Computed values

- adsorbed Co monomer on N-modified Cu(100) (¼ ML N): transition-state theory on RPBE (remark: not checked against measurements; the adatom is metastable, as it's lower once it enters or rearranges the surface; the added element's arrangement is assumed; the prefactor is assumed, and may be tenfold off) adatom hop rate per path along the easy diffusion direction at 25 °C 850000 s⁻¹, adatom hop rate per path along the easy diffusion direction at 100 °C 2.6e+07 s⁻¹, adatom hop rate per path along the easy diffusion direction at 250 °C 1.3e+09 s⁻¹, adatom hop rate per path along the easy diffusion direction at 400 °C 1.3e+10 s⁻¹